| Crystal | Case | Method | Remark | Result |
|---|---|---|---|---|
| the aqueous cleavage of the Hf-N bond of Hf(OH)3-NH2 (a cluster model of the oxidised surface of a nitride of Hf) by HF2⁻ | 3 further explicit waters, etchant at 1 mol/L, a path on which the metal first binds the new group | ωB97M-V/SMD//B3LYP-D4 | this method missed its lab check; the change with temperature is unreliable; the metal has fewer neighbors than in many solids, so may react far more easily than its film; the metal may hold too few waters; ωB97M-V's barriers on metals are below measured ones | Gibbs energy barrier at 80 °C (largest rise from the reactants or any minimum reached first) 53.7 kJ/mol; log10 of the Eyring rate per bond in s⁻¹ (80 °C, 1 mol/L of etchant) 4.9 |
| rupture of the Ge–N linkage of Ge(OH)₃-NH₂, a molecular model of the oxidised germanium nitride surface, by the F⁻ anion in aqueous medium | 3 further explicit waters, etchant at 1 mol/L, associative path | ωB97M-V/SMD//B3LYP-D4 | this method missed its lab check; the change with temperature is unreliable | Gibbs energy barrier at 80 °C (largest rise from the reactants or any minimum reached first) 51.0 kJ/mol; log10 of the Eyring rate per bond in s⁻¹ (80 °C, 1 mol/L of etchant) 5.3 |
| aqueous cleavage of the Si-O bond of Si(OH)2-O in the ring Si(OH)2O(Si(OH)2O)2 (a cluster model of strained SiO2) by HF2⁻ | 3 further explicit waters, etchant at 1 mol/L, associative path | ωB97M-V/SMD//B3LYP-D4 | this method missed its lab check; the change with temperature is unreliable | Gibbs energy barrier at 80 °C (largest rise from the reactants or any minimum reached first) 49.0 kJ/mol; log10 of the Eyring rate per bond in s⁻¹ (80 °C, 1 mol/L of etchant) 5.6 |
| reaction of HCl with the yttrium silicate model compound Y(OH)₂(H₂O)-OSi(OH)₃ to break the Y–O bond under aqueous conditions | 3 further explicit waters, etchant at 1 mol/L, its parts already together, a path on which the metal first binds the new group | ωB97M-V/SMD//B3LYP-D4 | this method missed its lab check; the change with temperature is unreliable; the metal has fewer neighbors than in many solids, so may react far more easily than its film; the metal may hold too few waters; ωB97M-V's barriers on metals are below measured ones; forms with a further bridge, which can be much lower, were left out | Gibbs energy barrier at 80 °C (largest rise from the reactants or any minimum reached first) 41.0 kJ/mol; log10 of the Eyring rate per bond in s⁻¹ (80 °C, 1 mol/L of preassociated etchant) 6.8 |